Computed values

crystal & case & theory & remark & result \\
\hline
anatase TiO2 with 2 In for Ti and 1 Mo for Ti in 8 formula units & lowest arrangement found, stress-free, space group P1 & r2SCAN+rVV10 & not checked against measurements & In effective coordination number 5.9; largest In displacement magnitude u_max from ideal positions 0.22 Å; average Mo–ligand bond length 1.890 Å; shortest Mo bond length 1.776 Å; Mo effective coordination number 5.5; largest Mo displacement magnitude u_max from ideal positions 0.22 Å \\
In-Ta co-doped m-HfO2 (P21/c), 6.25 cat% In and 6.25 cat% Ta & stress-free, one quasi-random Hf28In2Ta2O64 cell & r2SCAN+rVV10 & - & effective coordination number of indium 6.5; mean bond distance of In to its bonded neighbours 2.185 Å; effective coordination number of hafnium 6.7; mean bond distance of Hf to its bonded neighbours 2.125 Å; effective coordination number of tantalum 6.6; mean bond distance of Ta to its bonded neighbours 2.044 Å \\